When P_Si at a triple Shockley stacking fault (3SSF) of type (5,3) on (0001) in silicon carbide in P6_3mc, no. 186 (4H polytype, Zhdanov symbol read towards the Si-terminated face, charge state q = +1) is calculated with r²SCAN (VASP), the QTAIM charge of P in the site adjacent to the fault plane is 2.1 e, the minimum P–C separation for the site nearest the fault plane is 1.818 Å, the P off-site displacement (site nearest the fault plane) is 0.00 Å, the Bader charge of P far from the fault is 2.1 e, the distance from P to its nearest C neighbor in the bulk-like region far from the fault is 1.817 Å and the distance of the P atom from its ideal site in the bulk-like region far from the fault is 0.00 Å.

When the band of the torsion of OH bonded to Si (one mode per cell) at the reacting site before the step O-HfCl3* + NH3 → O-HfCl2(NH2)* + HCl (earlier: HfCl4 binds at O-H and loses Cl as HCl) on α-cristobalite SiO2(101) with 4.9 single silanols per nm² (1.6 nm² cell) is calculated with PBEsol (remark: not checked against measurements), the infrared intensity per cell for polarization perpendicular to the surface is 4.5 km/mol.

We ran PBE0-D3(BJ)//ωB97X-D3(BJ) on the gas-phase dissociative electron attachment e⁻ + Ir(Me-amd)(CO) → Ir(CO)⁻ + Me-amd (Me-amd: N,N'-dimethylacetamidinato) (remark: not checked against measurements) and found that its thermodynamic threshold (T = 0 K) is 2.32 eV.

When vanadium gallium nitride (V3Ga2N) in P4_132, no. 213 (structure optimized with r2SCAN) is calculated with r²SCAN + SOC + Boltzmann transport with a constant mean free path (remark: not checked against measurements; a lower, magnetic state may exist), the transverse Lorentz-force magnetoresistance Δρ/ρ (mean over three axes, B × MFP = 100 T nm) is 5.3 %, the transverse Lorentz-force magnetoresistance Δρ/ρ (mean over three axes, B × MFP = 1000 T nm) is 130 %, the orbital contribution to the longitudinal magnetoresistance at Bλ = 100 T nm, averaged over x, y and z is 1.7 % and the orbital contribution to the longitudinal magnetoresistance at Bλ = 1000 T nm, averaged over x, y and z is 18 %.

We ran PBEsol on randomly distributed substitutional Al on Re sites in intermetallic Al6Re in Cmcm, no. 63 (concentration 43% on the rhenium sublattice, 6.1 per 100 sites overall) (remark: the perfect host distorts too) and found that its density of states at the Fermi level is 0.37 states/(eV atom).

We ran r²SCAN+rVV10 on the band of the antisymmetric Si-Cl stretch of Cl bonded to Si (2 modes per cell) at the reacting site after the step SiHCl3(g) → SiCl3* + H* (at the two atoms of one dimer (bare Si and bare Si)) on bare silicon (001) surface with a 2×1 reconstruction (A_cell = 2.4 nm²) (remark: not checked against measurements; this method's intensities are noisy on Si and Ge, and weak ones by twofold or more; the product may have lower forms) and found that its infrared intensity per cell for polarization perpendicular to the surface is 48 km/mol.

We ran RPBE ΔSCF on r²SCAN+rVV10 geometries on a surface Mo atom (bonded to H and 10 Mo, and to 2 C and Mo of the adsorbate; 0.1 Å above the adsorbate-free surface's top heavy atom) beside reacted Mo(C6H6)2 (split into C12H11Mo (on Mo) and H (on Mo)) on bare Mo(110) (coverage 0.89 per nm²) (remark: its lab check passed, but had no case like this; other products may be lower) and found that its Mo 3d5/2 XPS peak position on a Fermi-referenced binding-energy scale calibrated with one measured line is 227.96 eV and its Mo 3d5/2 BE shift from the substrate signal is 0.06 eV.

When SnO2:Ta (P42/mnm, 3.12% of Sn sites, [Ta] = 8.6×10²⁰ cm⁻³) (neutral dopants in a periodic supercell, undoped r2SCAN lattice parameters, without SOC) is calculated with HSE06 on r²SCAN geometries (remark: not checked against measurements), the rigid-band E_F − E_CBM of the pure host at equal electron concentration is 1.130 eV and the density of states at E_F with the host bands unperturbed and E_F shifted to give the same electron concentration is 1.4e+21 per eV per cm³.